Simulation summary

zinc blende BAs, silver in an interstitial position, with the pure elements as reservoirs by hybrid DFT (HSE06) (remark: a lower state may be missing; not checked against measurements) => defect formation energy with E_F halfway between the VBM and CBM 6.40 eV, thermodynamically stable charge state at E_F = E_VBM + E_g/2 1 e, E_f(q = +1, E_F = E_VBM) 5.48 eV
luzonite Ga0.75Al0.25As (space group P-43m, No. 215), antimony-for-gallium substitution, an ordered alloy, with the pure elements as reservoirs by hybrid DFT (HSE06) (remark: not checked against measurements) => defect formation energy with E_F halfway between the VBM and CBM 2.58 eV, thermodynamically stable charge state at E_F = E_VBM + E_g/2 1 e, E_f(q = +2, E_F = E_VBM) 0.92 eV, E_f(q = +1, E_F = E_VBM) 1.74 eV, E_f(q = 0, E_F = E_VBM) 2.94 eV
ordered Hf0.5Zr0.5O2 (space group P-1, No. 2), rhodium-for-zirconium substitution, an ordered alloy, with the pure elements as reservoirs by hybrid DFT (HSE06) (remark: a hybrid suits this metal reservoir poorly; not checked against measurements) => defect formation energy with E_F halfway between the VBM and CBM 9.00 eV, thermodynamically stable charge state at E_F = E_VBM + E_g/2 -1 e, E_f(q = +1, E_F = E_VBM) 9.00 eV, E_f(q = 0, E_F = E_VBM) 9.93 eV, E_f(q = -1, E_F = E_VBM) 11.72 eV, E_f(q = -2, E_F = E_VBM) 15.82 eV
Mg3CdTe4 (space group P-43m), B on Te's site, an ordered alloy, with the pure elements as reservoirs by rev-vdW-DF2 with HSE06 band edges (remark: not checked against measurements) => defect formation energy with E_F halfway between the VBM and CBM 5.51 eV, thermodynamically stable charge state at E_F = E_VBM + E_g/2 -1 e
MgZnSe2 (space group P-4m2), interstitial Fe, an ordered alloy, with the pure elements as reservoirs by rev-vdW-DF2 with HSE06 band edges (remark: a lower state may be missing; not checked against measurements) => defect formation energy with E_F halfway between the VBM and CBM 2.32 eV, thermodynamically stable charge state at E_F = E_VBM + E_g/2 1 e
B3 AlP, palladium in an interstitial position, with the pure elements as reservoirs by r2SCAN with HSE06 band edges (remark: a lower state may be missing; not checked against measurements) => defect formation energy with E_F halfway between the VBM and CBM 0.79 eV, thermodynamically stable charge state at E_F = E_VBM + E_g/2 0.00 e
orthorhombic Si2CN4 (space group Aea2, No. 41), yttrium-for-silicon substitution, with the pure elements as reservoirs by rev-vdW-DF2 with HSE06 band edges (remark: not converged with the cell's size; not checked against measurements) => defect formation energy with E_F halfway between the VBM and CBM -0.10 eV, thermodynamically stable charge state at E_F = E_VBM + E_g/2 -1 e
cubic ordered In0.25Al0.75P (space group P-43m, No. 215), chromium-for-indium substitution, an ordered alloy, with the pure elements as reservoirs by rev-vdW-DF2 with HSE06 band edges (remark: not checked against measurements) => defect formation energy with E_F halfway between the VBM and CBM 1.29 eV, thermodynamically stable charge state at E_F = E_VBM + E_g/2 0.00 e
α-Bi2Se3, platinum-for-bismuth substitution, with the pure elements as reservoirs by r2SCAN+rVV10 with HSE06 band edges (remark: not checked against measurements) => defect formation energy with E_F halfway between the VBM and CBM 1.15 eV, thermodynamically stable charge state at E_F = E_VBM + E_g/2 1 e
galena (PbS) (space group Fm-3m), interstitial P, with the pure elements as reservoirs by rev-vdW-DF2 with HSE06 band edges (remark: a lower state may be missing; not checked against measurements) => defect formation energy with E_F halfway between the VBM and CBM 2.45 eV, thermodynamically stable charge state at E_F = E_VBM + E_g/2 -1 e
cubic ordered AlSb0.75As0.25 (space group P-43m, No. 215), boron in an interstitial position, an ordered alloy, in the growth that favours it most, with chemical potentials relative to the elements of -0.06 eV for B by r2SCAN+rVV10 with HSE06 band edges (remark: a lower state may be missing; not checked against measurements) => defect formation energy with E_F halfway between the VBM and CBM 3.50 eV
tetragonal ZrSiO4 (space group I4_1/amd, No. 141), fluorine in an interstitial position, with the pure elements as reservoirs by hybrid DFT (HSE06) (remark: a lower state may be missing; not checked against measurements) => defect formation energy with E_F halfway between the VBM and CBM 0.19 eV, thermodynamically stable charge state at E_F = E_VBM + E_g/2 -1 e, E_f(q = -1, E_F = E_VBM) 3.42 eV
monoclinic ordered Ga0.125Al0.875N (space group Cm, No. 8), bismuth-for-aluminum substitution, an ordered alloy, on the 4b site with 4 N neighbours at a mean 1.89 Å, with the pure elements as reservoirs by rev-vdW-DF2 with HSE06 band edges (remark: not checked against measurements) => defect formation energy with E_F halfway between the VBM and CBM 7.36 eV, thermodynamically stable charge state at E_F = E_VBM + E_g/2 0.00 e
CdTe, aluminum in an interstitial position, with the pure elements as reservoirs by hybrid DFT (HSE06) (remark: a lower state may be missing; not checked against measurements) => defect formation energy with E_F halfway between the VBM and CBM 1.73 eV, thermodynamically stable charge state at E_F = E_VBM + E_g/2 3 e, E_f(q = +3, E_F = E_VBM) -0.63 eV
cubic CaF2 (space group Fm-3m, No. 225), bromine-for-fluorine substitution, with the pure elements as reservoirs by hybrid DFT (HSE06) (remark: not checked against measurements) => defect formation energy with E_F halfway between the VBM and CBM 5.24 eV, thermodynamically stable charge state at E_F = E_VBM + E_g/2 0.00 e, E_f(q = +2, E_F = E_VBM) 0.65 eV, E_f(q = 0, E_F = E_VBM) 5.24 eV
tetragonal ordered Ga0.5Al0.5Sb (space group P-4m2, No. 115), tin-for-aluminum substitution, an ordered alloy, with the pure elements as reservoirs by rev-vdW-DF2 with HSE06 band edges (remark: not checked against measurements) => defect formation energy with E_F halfway between the VBM and CBM 0.78 eV, thermodynamically stable charge state at E_F = E_VBM + E_g/2 1 e
monoclinic BiSbTe3 (space group P2/m, No. 10), germanium-for-tellurium substitution, an ordered alloy, on the 2n site with 1 Sb + 2 Bi neighbours at a mean 3.04 Å, with the pure elements as reservoirs by r2SCAN+rVV10 with HSE06 band edges (remark: an unsure finite-size correction; not checked against measurements) => defect formation energy with E_F halfway between the VBM and CBM 1.43 eV, thermodynamically stable charge state at E_F = E_VBM + E_g/2 -2 e
cubic BN, scandium-for-boron substitution, with the pure elements as reservoirs by hybrid DFT (HSE06) (remark: a hybrid suits this metal reservoir poorly; not checked against measurements) => defect formation energy with E_F halfway between the VBM and CBM 5.80 eV, thermodynamically stable charge state at E_F = E_VBM + E_g/2 0.00 e, E_f(q = 0, E_F = E_VBM) 5.80 eV
sphalerite (ZnS), antimony-for-zinc substitution, with the pure elements as reservoirs by hybrid DFT (HSE06) (remark: not checked against measurements) => defect formation energy with E_F halfway between the VBM and CBM 3.60 eV, thermodynamically stable charge state at E_F = E_VBM + E_g/2 1 e, E_f(q = +3, E_F = E_VBM) 1.14 eV, E_f(q = +2, E_F = E_VBM) 1.36 eV, E_f(q = +1, E_F = E_VBM) 1.91 eV, E_f(q = 0, E_F = E_VBM) 4.15 eV
orthorhombic ordered Mg0.5Zn0.5O (space group Pmc2_1, No. 26), aluminum-for-zinc substitution, an ordered alloy, with the pure elements as reservoirs by r2SCAN with HSE06 band edges (remark: not checked against measurements) => defect formation energy with E_F halfway between the VBM and CBM -4.49 eV, thermodynamically stable charge state at E_F = E_VBM + E_g/2 1 e
cubic SrTiO3 (space group Pm-3m, No. 221), cerium-for-titanium substitution, with the pure elements as reservoirs by rev-vdW-DF2 with HSE06 band edges (remark: not checked against measurements) => defect formation energy with E_F halfway between the VBM and CBM 1.83 eV, thermodynamically stable charge state at E_F = E_VBM + E_g/2 0.00 e
Al7BN8 (space group Cm), Re on B's site, an ordered alloy, with the pure elements as reservoirs by rev-vdW-DF2 with HSE06 band edges (remark: not checked against measurements) => defect formation energy with E_F halfway between the VBM and CBM 3.99 eV, thermodynamically stable charge state at E_F = E_VBM + E_g/2 1 e
CdI2-type HfS2, vanadium-for-hafnium substitution, with the pure elements as reservoirs by r2SCAN+rVV10 with HSE06 band edges (remark: not checked against measurements) => defect formation energy with E_F halfway between the VBM and CBM 2.63 eV, thermodynamically stable charge state at E_F = E_VBM + E_g/2 -1 e
cubic Dy2O3, aluminum in an interstitial position, with the pure elements as reservoirs by rev-vdW-DF2 with HSE06 band edges (remark: a lower state may be missing; an unsure finite-size correction; the guest's 4f shell is frozen; not checked against measurements) => defect formation energy with E_F halfway between the VBM and CBM -0.53 eV